Calculated properties

compound & symmetry & case & theory & remark & result \\
\hline
rhombohedral Co$_2$Pd$_2$Ni & R3m & - & PET-OMat-S (machine-learned potential) & - & incompressibility 184 GPa \\
tetragonal Fe$_4$CoPt$_3$ & I4/mmm & (100) surface, 7.5 Å film & HISS & doubtful: the cells may be in different spin or electronic states, so their differences needn't come from the stated change & net spin moment 2.05 μ_B/atom \\
trigonal Na$_3$MoCl$_6$ (sodium hexachloromolybdate(III)) & P-31c & Cr incorporated on the Mo sublattice, 1 in 4 & DFT (PBEsol) & - & energy of substitution -1.09 eV \\
tetragonal Sc$_4$HfCu$_5$ & P4/mmm & - & PET-OMAD-S (machine-learned potential) & - & isotropic shear modulus μ (Hill approximation) 39.36 GPa; E$_{VRH}$ 103.8 GPa; elastic modulus C$_{11}$ 126.6 GPa; elastic modulus C$_{12}$ 77.79 GPa; elastic modulus C$_{13}$ 78.82 GPa; elastic modulus C$_{33}$ 131.7 GPa \\
orthorhombic V$_5$Ru$_6$Si & Cmmm & - & N12 & - & average DOS within approximately ±0.4 eV of the Fermi level 1.142 states/eV per atom \\
cubic Ag$_3$VTe$_4$ & P-43m & Bi incorporated on the Te sublattice, 1 in 16 & AM05 & doubtful: it includes the strain energy of another functional's geometry & energy of substitution 1.37 eV \\
orthorhombic Ca$_2$Pd$_5$PtAl$_4$ & Cmmm & - & DFT (PBEsol) & doubtful & average DOS within approximately ±0.4 eV of the Fermi level 0.274 states/eV per atom \\
BaAuAl2Ge & I4mm & Sb substituting for Ge, 1 in 5 & HSE06 hybrid DFT & - & average DOS within approximately ±0.4 eV of the Fermi level 0.262 states/eV per atom \\